1. Y2FeGaC in P4/mmm: r²SCAN net magnetic moment μ 0.0 μB per atom
2. SrCu2Ga2 in I4/mmm: r²SCAN maximum ρλ over the transport axes 18.1 ×10⁻¹⁶ Ω m²
3. Tl3SbS4 in P-1: r2SCAN+rVV10 K/μ 2.32, longitudinal sound velocity v_L 2.35 km/s, speed of sound (transverse waves) 1.23 km/s, average sound speed v_avg 1.37 km/s, θ_Debye 136 K, minimum lattice thermal conductivity 0.29 W m⁻¹ K⁻¹
4. Mn6BP in C2: r²SCAN 3d orbital population per Mn atom (occupied states) 5.7, occupied Mn 3d band centre relative to E_F -2.86 eV, 2p orbital population per B atom (occupied states) 3.0, occupied B 2p band centre relative to E_F -3.77 eV, 3p orbital population per P atom (occupied states) 3.9, occupied P 3p band centre relative to E_F -5.58 eV